First-principles data

Task: estimate the r2SCAN meta-GGA result for the fluorite protactinium dioxide (110) surface (7.6 Å film).
Answer: workfunction 2.20 eV

Q: What does DFT-LDA give for a 2D sheet of MnGeSe$_{4}$ in P2/m (1 layer)?
A: The workfunction is 5.74 eV.

Q: What does GGA-PBEsol give for the HfCu$_{2}$Al (10-10) surface in P6$_{3}$/mmc (7.2 Å film)?
A: The workfunction is 4.08 eV.

Q: What does GGA-PBEsol give for the PdNiAu$_{6}$ (100) surface in I4/mmm (4.0 Å film)?
A: The workfunction is 5.46 eV.